DFT results

Q: What does PBEsol give for ZrO₂:(Sc,Nb) in the polar Pca2₁ phase, on 12.5% and 12.5% of cation sites respectively (unstressed, a single quasi-random Zr₂₄Sc₄Nb₄O₆₄ supercell, uniform P reversal in which polar and spacer layers trade places) (remark: not checked against measurements; another path to the same state is lower)?
A: The switching barrier is 81.8 meV per formula unit.

Q: What does r2SCAN give for B4-type AlN with 25% of its cation sites occupied by In, columnar dopant ordering along the c axis (no applied stress, Al₃₆In₁₂N₄₈ supercell, polarity inversion in 48 f.u. via the lowest-energy unconstrained route found) (remark: not checked against measurements)?
A: The switching barrier is 92.2 meV per formula unit.

Task: estimate the r2SCAN+rVV10 result for wurtzite GaN:Ca (12.5% of cation sites) with compensating N vacancies (4.17% of N sites) (fully relaxed, one Ga₄₂Ca₆N₄₆ SQS, uniform switching through the layered hexagonal (P6_3/mmc) structure) (remark: not checked against measurements).
Answer: switching barrier 335.2 meV per formula unit, energy of the reversed state relative to the start, with the dopants left in place -6.5 meV per formula unit and spontaneous polarization (half the charge switched along c) 112.8 μC/cm²

Q: What does r2SCAN+rVV10 give for Gd-doped polar orthorhombic Hf₀.₅Zr₀.₅O₂ (Pca2₁) with Gd on 6.25% of cation sites and charge-compensating vacancies on 1.56% of O sites ((001) film, -2% biaxial strain, Hf₁₅Zr₁₅Gd₂O₆₃ SQS cell, homogeneous polarization switching via Pbcm with O crossing the cation planes) (remark: not checked against measurements)?
A: The switching barrier is 132.7 meV per formula unit, the energy of the reversed state relative to the start, with the dopants left in place is 2.9 meV per formula unit and the spontaneous polarization (half the charge switched along c) is 65.2 μC/cm².

Q: What does PBEsol give for the polar Pca2₁ phase of ZrO₂ with 6.25 cat.% Ge ((111) epitaxial film, biaxial strain of 0%, alloy modelled by one Zr₃₀Ge₂O₆₄ SQS, spatially uniform switching via a tetragonal structure) (remark: not checked against measurements)?
A: The switching barrier is 20.8 meV per formula unit, the energy of the reversed state relative to the start, with the dopants left in place is 9.3 meV per formula unit and the spontaneous polarization (half the charge switched along c) is 45.2 μC/cm².

Q: What does r2SCAN+rVV10 give for the polar Pca2₁ phase of ZrO₂ with 12.5 cat.% Ce (zero external stress, single Zr₂₈Ce₄O₆₄ SQS cell, concerted ferroelectric switching by O migration across the cation layers via Pbcm) (remark: not checked against measurements)?
A: The switching barrier is 129.2 meV per formula unit, the energy of the reversed state relative to the start, with the dopants left in place is -0.2 meV per formula unit and the spontaneous polarization (half the charge switched along c) is 70.7 μC/cm².

Task: estimate the HSE06 on r2SCAN+rVV10 geometries result for ZrO₂:(Ga,Ta) in the polar Pca2₁ phase, on 3.12% and 3.12% of cation sites respectively (unstressed, a single quasi-random Zr₃₀GaTaO₆₄ supercell, uniform P reversal in which polar and spacer layers trade places) (remark: not checked against measurements; the band's highest image may be no saddle; may be too low, as this method's own top may lie elsewhere; another path to the same state is lower).
Answer: switching barrier 24.7 meV per formula unit

Q: What does LDA give for HfO₂:(Y,F) in the polar Pca2₁ phase, 3.12% cation-site Y and 1.56% anion-site F (zero external stress, single Hf₃₁YO₆₃F SQS cell, concerted ferroelectric switching by O migration across the cation layers via Pbcm) (remark: not checked against measurements)?
A: The switching barrier is 164.0 meV per formula unit, the energy of the reversed state relative to the start, with the dopants left in place is -0.1 meV per formula unit and the spontaneous polarization (half the charge switched along c) is 66.5 μC/cm².

Q: What does r2SCAN give for Zn-Si co-doped wurtzite AlN with 8.33% Zn and 8.33% Si on the cation sites ((0001) film, equibiaxial strain -3%, one SQS realization (Al₄₀Zn₄Si₄N₄₈), lowest unconstrained path found for polarization switching in 48 f.u.) (remark: not checked against measurements)?
A: The switching barrier is 92.6 meV per formula unit.

Task: estimate the LDA result for wurtzite Al0.75Sc0.25N with La on 16.7% of the cation sites ((0001) film at 0% biaxial strain, one quasi-random Al28Sc12La8N48 cell, uniform polarization reversal through the layered hexagonal structure) (remark: not checked against measurements).
Answer: switching barrier 274.1 meV per formula unit, energy of the reversed state relative to the start, with the dopants left in place -6.6 meV per formula unit and spontaneous polarization (half the charge switched along c) 103.7 μC/cm²

Task: estimate the r2SCAN+rVV10 result for Hf₀.₅Zr₀.₅O₂:(Sc,Ta) in the polar Pca2₁ phase, on 3.12% and 3.12% of cation sites respectively (unstressed, a single quasi-random Hf₁₅Zr₁₅ScTaO₆₄ supercell, uniform P reversal in which polar and spacer layers trade places) (remark: not checked against measurements; another path to the same state is lower).
Answer: switching barrier 90.9 meV per formula unit

Q: What does r2SCAN+rVV10 give for Ba-doped polar orthorhombic HfO₂ (Pca2₁) with Ba on 3.12% of cation sites and charge-compensating vacancies on 1.56% of O sites ((001) epitaxial film, biaxial strain of +1%, alloy modelled by one Hf₃₁BaO₆₃ SQS, spatially uniform switching via a tetragonal structure) (remark: not checked against measurements; the tetragonal structure is no minimum here, so the path may pass by others)?
A: The switching barrier is 80.4 meV per formula unit, the energy of the reversed state relative to the start, with the dopants left in place is 48.3 meV per formula unit and the spontaneous polarization (half the charge switched along c) is 45.3 μC/cm².

Task: estimate the HSE06 on r2SCAN+rVV10 geometries result for polar orthorhombic (Pca21) HfO2 with Se on 6.25% of the anion sites (no applied stress, Hf₃₂O₆₀Se₄ supercell, polarization reversed uniformly by way of the tetragonal phase) (remark: not checked against measurements; the tetragonal structure is no minimum here, so the path may pass by others).
Answer: switching barrier 99.5 meV per formula unit

Q: What does r2SCAN give for Sc-doped polar orthorhombic Hf₀.₅Zr₀.₅O₂ (Pca2₁) with Sc on 6.25% of cation sites and charge-compensating vacancies on 1.56% of O sites ((001) film, +3% biaxial strain, Hf₁₅Zr₁₅Sc₂O₆₃ SQS cell, homogeneous polarization switching via Pbcm with O crossing the cation planes) (remark: not checked against measurements)?
A: The switching barrier is 178.4 meV per formula unit, the energy of the reversed state relative to the start, with the dopants left in place is 3.3 meV per formula unit and the spontaneous polarization (half the charge switched along c) is 74.5 μC/cm².

Task: estimate the HSE06 on r2SCAN+rVV10 geometries result for polar orthorhombic (Pca21) Hf0.5Zr0.5O2 with Ge on 6.25% of the cation sites ((111) film at +2% biaxial strain, one quasi-random Hf15Zr15Ge2O64 cell, uniform polarization reversal through the tetragonal structure) (remark: not checked against measurements; the tetragonal structure is distorted).
Answer: switching barrier 22.3 meV per formula unit

Q: What does r2SCAN give for wurtzite-type AlN with gadolinium substituted on 16.7% of the cation sites ((0001) film, equibiaxial strain 0%, one SQS realization (Al₄₀Gd₈N₄₈), lowest unconstrained path found for polarization switching in 48 f.u.) (remark: not checked against measurements)?
A: The switching barrier is 60.3 meV per formula unit.